DFT results

When Rh on Ga's site in wurtzite GaN [P63mc] (charge -1, spin 3/2, about C3v symmetry, nucleus: Ga with 4 N at 1.90 to 1.96 Å, 3.2 Å from the atom with the most spin, mean of 3 alike) is calculated with HSE06 (remark: the isotropic part lacks core polarization), the ⁶⁹Ga A-tensor eigenvalue of least magnitude is -0.18 MHz, the ⁶⁹Ga A-tensor eigenvalue of intermediate magnitude is -0.69 MHz and the ⁶⁹Ga A-tensor eigenvalue of largest magnitude is -2.14 MHz.